Q: What does PBEsol give for the neutral point defect As_In (site 1 of 3) in GaIn3As4 in P1, #1 (32-atom cell, from the pure elements) (remark: doubtful)?
A: The defect formation energy is 1.54 eV.

Task: estimate the LDA result for a neutral Ru vacancy in RuO2 in P42/mnm (24-atom cell, O-rich) (remark: doubtful: it includes the strain energy of another functional's geometry).
Answer: defect formation energy -1.09 eV

Task: estimate the HSE06 result for PtZrSi in Pnma, #62.
Answer: calculated E_gap 0.00 eV

Q: What does SevenNet-l3i5 (machine-learned potential) give for the neutral point defect V_Mo in molybdenum phosphide in P3m1, #156 (36-atom cell, P-rich)?
A: The defect formation energy is -0.33 eV.

Q: What does PBEsol give for the neutral point defect V_Rb in cubic rubidium cadmium fluoride in Pm-3m, #221 (40-atom cell, from the pure elements)?
A: The defect formation energy is 5.32 eV.

Q: What does PBE+rVV10L give for Li4RhH4 in I4/m?
A: The density of electronic states g(E) within roughly 0.2 eV on either side of the Fermi level is 0.136 states/eV per atom.

Task: estimate the PET-OMat-S+D3(BJ) (machine-learned potential) result for Bi4Sb3AsSe6Te6 in Pm, #6.
Answer: bulk elastic modulus 35 GPa

Task: estimate the PBEsol result for the (110) surface of CoNi2Cu2 in I4/mmm (3.5 Å film).
Answer: magnetic moment per atom 0.60 μ_B/atom